1. TiSi2 in No. 70, S on Si's site near Si on Ti's site, with a the shortest axis and c the longest: DFT-r2SCAN distance from the S defect atom to the nearest Si site of the perfect lattice 0.14 Å